Simulation summary

## alpha-quartz SiO<sub>2</sub> (P3<sub>2</sub>21, #154), complex of F substituting for O and an O vacancy, net spin 1 μB at charge 0 and 0 μB at charge -1, in a metastable form at charge -1
HISS results
remark: this method missed its lab check
transition level ε(−1/0) measured from the VBM: 7.07 eV
transition level ε(−1/0) measured down from the CBM: 1.90 eV

## (2×1)-reconstructed Si(100) surface with each dimer atom capped by a single H, etch step (*Si)2(*SiH)Si• + FNO(g) → (*Si)2(*SiH)SiF + NO(g) (the dangling bond taking F from FNO), 1.18 nm² cell
r2SCAN+rVV10 results
remark: other bonds change too
zero-point energy correction to the reaction energy from separated reactants to separated products: -0.01 eV

## amorphous In-Ga oxide (In:Ga = 1:2), O atom (bonded to 2 In and 1 Ga; 2.81 Å from the defect) at an O vacancy holding one H (charge +1; as H on metal; the missing O was bonded to 1 In and 3 Ga; nearest metals Ga at 1.9 Å, Ga at 1.9 Å, Ga at 2.4 Å, In at 2.7 Å and Ga at 3.2 Å)
r2SCAN results
remark: not checked against measurements; a learned potential made the glass; without the cell's charged background, about 0.2 eV higher per unit of positive charge; with the core hole its sign may differ
initial-state ΔBE(O 1s) vs. the O mean in the defect-free film: -0.41 eV
initial-state O 1s core-level shift (CLS) from the same atom's binding energy in the pristine structure: 0.20 eV

## interstitial H in the GeO<sub>2</sub>/Ge(111) interface region, 2.2 Å into the amorphous GeO2 from interface 1, bonded to 1 O at charge +1, bonded to 1 O at charge -1, Fermi level at the VBM of Ge, against H2 molecules
HISS results
remark: one site in one model; includes a wider rearrangement of the stack; the H stays a proton, with its electrons on the stack's own atoms; not checked against measurements
formation energy (q = -1): 1.50 eV

## cubic Mo (Im-3m, #229), chlorine atoms randomly occupying molybdenum lattice sites, 3.0 per 100 lattice sites
PBEsol results
Fermi-level DOS per atom: 0.59 states/(eV atom)

## α-GaN, complex of In substituting for Ga and a Ga vacancy, net spin 2 μB at charge -1 and 1 μB at charge -2, in a metastable form at charge -2
DD-r2SCAN results
remark: such values missed their lab check
emission FWHM at 0 K for electron capture in charge state -1: 0.41 eV
emission FWHM at 0 K for hole capture in charge state -2: 0.37 eV

## conversion of adsorbed H<sub>2</sub>O to adsorbed OH plus adsorbed hydrogen on Ru(0001) covered beforehand by 1.3 DMBD per nm², 1.59 nm² cell, dmbd: 2,3-dimethylbutadiene
harmonic transition-state theory on optB88-vdW//rev-vdW-DF2 results
remark: the same calculation in rev-vdW-DF2 missed its lab check on clean surfaces' barriers
decadic logarithm of the forward rate coefficient in s⁻¹ at 200 °C: 6.2
decadic logarithm of the forward rate coefficient in s⁻¹ at 300 °C: 7.3
decadic logarithm of the forward rate coefficient in s⁻¹ at 400 °C: 8.1
log10 of the reverse rate coefficient in s⁻¹ per surface site at 300 °C, for unit coverages of the reacting species: 4.0

## amorphous Si2N2O with 1.7 NH2, 3.4 OH and 3.4 NH per nm², reaction NH2* + N2H4 → NHNH2* + NH3 (surface group's replacement), 1.18 nm² cell
RPBE//r2SCAN+rVV10 results
remark: not checked against measurements; one patch of a glass that a learned potential made
reactant E<sub>ad</sub> (negative for exothermic adsorption): -0.18 eV
overall reaction energy at the most favourable site found (isolated reactants → isolated products): -0.08 eV

## freestanding (011)-oriented ZrO<sub>2</sub> thin film 6 cation layers thick, cut from the ferroelectric orthorhombic Pca2_1 phase, polar axis c, with 3 H2O taken up on each face and 1 × (H⁺ taken off on the positive face and H⁺ added on the negative face) per 38 Å² cell
r2SCAN+rVV10 results
remark: not checked against measurements
mean Bader charge of H2O bound to no cations (at the polarization's negative face): 0.00 e

## zinc blende AlN with In on 4.17% of the cation sites and Gd on 4.17% of the cation sites, stress-free, one quasi-random Al44In2Gd2N48 cell
r2SCAN+rVV10 results
remark: not checked against measurements
cell length a: 4.429 Å

## h-BN (P6<sub>3</sub>/mmc, #194), complex of B on the N site and Mg substituting for B, at the measured lattice, charge +2, spin 1/2, about Cs symmetry, nucleus: B with 3 N at 1.43 to 1.54 Å, 2.45 Å from the atom with the most spin
r2SCAN on HSE06 geometries results
remark: in a test radical the isotropic part was over 25% off the all-electron value
a<sub>iso</sub>(¹¹B): 9.37 MHz
¹¹B anisotropic hyperfine constant b (A∥ = a + 2b): -1.09 MHz

## transport of a substitutional Ag atom with an accompanying vacancy on the Al sublattice along the Σ3 (112)[1-10] symmetric tilt grain boundary of CsCl-prototype IrAl
PBEsol results
remark: not checked against measurements; a path might leave an antisite behind
migration barrier along [11-1]: 3.17 eV
lowest activation energy for migration along the boundary minus that in the bulk: -0.42 eV
migration barrier in the easiest direction minus the bulk's, plus the segregation energy: -0.66 eV